First-principles data

- Mg6SSe5 in P31m: HLE17 mean electron mass 0.27 m_e
- rhombohedral SbSeCl in R-3m, rhombohedral: TASK mean electron mass 0.32 m_e
- monoclinic ordered AlP0.6As0.4 in C2, monoclinic: DFT-PBEsol (remark: doubtful) mean electron mass 0.31 m_e
- CsZnInCl6 in P312: r2SCAN+SOC mean electron mass 0.77 m_e